DFT results

PBEsol+DMFT run on Y2Ni2Ga (No. 71) finished: theoretical electronic band gap = 0.00 eV
DFT (LDA) run on MgYAl (No. 189), (10-10)-oriented surface, 6.3 Å thick finished: theoretical electronic band gap = 0.00 eV
mBEEF run on monoclinic RhBi2 finished: theoretical electronic band gap = 0.00 eV [measured: RhBi2 (phase not stated): band gap = 0 eV (a metal, no gap)]
HISS+SOC run on zinc-blende BePo, (110)-oriented surface, 8.2 Å thick finished: theoretical electronic band gap = 1.84 eV
DFT-HSE06 run on Au3Cu2In (No. 65), (010)-oriented surface, 6.5 Å thick finished: theoretical electronic band gap = 0.00 eV
rVV10 run on ZnSe (No. 129) finished: theoretical electronic band gap = 1.35 eV [measured: ZnSe (F-43m): band gap = 2.6 eV (300 K)]
DFT-r2SCAN run on BaSiF6 (No. 166) finished: theoretical electronic band gap = 8.79 eV
DFT-HSE06 run on Sc2Ti2Ge2N (I4/mmm), (100) surface, 10.0 Å film finished: theoretical electronic band gap = 0.00 eV
DFT-PBEsol run on Fe4Rh5Cu (No. 123) finished: theoretical electronic band gap = 0.00 eV
DFT-r2SCAN run on HfZrMoZn (No. 216), (110)-oriented surface, 7.0 Å thick finished: theoretical electronic band gap = 0.00 eV
DFT-HSE06 run on Co3AgCu2 (No. 6) finished: theoretical electronic band gap = 0.00 eV
DFT-HSE06 run on La3Pt4Ge2Si2 (No. 71) finished: theoretical electronic band gap = 0.00 eV
DFT (LDA) run on HfZrSn2S8 (No. 119), (100)-oriented surface, 8.3 Å thick finished: theoretical electronic band gap = 0.46 eV
DFT-HSE06 run on RbMgCrBr6, (11-20) film, roughly 10 angstroms thick finished: theoretical electronic band gap = 2.37 eV
DFT-HSE06 run on CrNi5 (P-62m), (10-10) surface, 14.7 Å film finished: theoretical electronic band gap = 0.00 eV
DFT-HSE06 run on Hf5In2 (C2/m) finished: theoretical electronic band gap = 0.00 eV